hcp Ni (space group #194) was studied in DFT-PBE, where its net moment equals 0.6 μB per atom. Measurements on Ni (Fm-3m) find a saturation moment per atom of 0.6 μB (bulk value).